* willemite-II Si3N4 in I-43d: revPBE+D3(BJ) (remark: doubtful: it includes the strain energy of another functional's geometry) total-energy difference E − E_P63/m 56.01 meV/atom